With r²SCAN, we obtain for potassium copper thorium sulfide (KCuThS₃) (No. 63) a high-frequency dielectric constant of 5.15, an ionic contribution to the dielectric constant of 6.34, an index of refraction (n) of 2.27, a linear birefringence of 0.483, a sub-bandgap reflectance of 0.151 and an αe of 20.9 Å³ per formula unit. With HSE06+SOC, we obtain for electrons in the conduction band of titanium platinum silicide (TiPtSi) (No. 62) a maximum power factor per unit relaxation time (PF/τ) at 300 K of 5.2 ×10¹⁰ W/(m K² s), a maximum power factor per unit relaxation time (PF/τ) at 600 K of 8.1 ×10¹⁰ W/(m K² s) and a maximum power factor per unit relaxation time (PF/τ) at 900 K of 8.9 ×10¹⁰ W/(m K² s). Calculations on BaCaZnSe3 (Cmcm) with r²SCAN and r²SCAN+rVV10 yield a high-frequency dielectric constant of 5.49, an ionic contribution to the dielectric constant of 6.62, an index of refraction (n) of 2.34, a linear birefringence of 0.074, a sub-bandgap reflectance of 0.161 and an αe of 23.2 Å³ per formula unit. With HSE06+SOC, we obtain for potassium rhodizonate (KC₃O₃) an intrinsic carrier density at 900 K of 1.8e+16 cm⁻³.